DFT results

1. H-free a-SiO_xC_y with 9 at.% C (cell composition Si42C10O64), one Ne atom, saddle point at a single cell's diffusion bottleneck, in an Si7O7 ring, centered 2.28 Å from the closest atom of the guest-free glass, closest contact d(Ne–O) = 2.43 Å: r2SCAN+rVV10 (remark: the glass is a bond-switching model) Bader atomic charge Q(Ne) -0.03 e, largest shift in position of a host atom 0.16 Å, glass deformation energy E_def 0.07 eV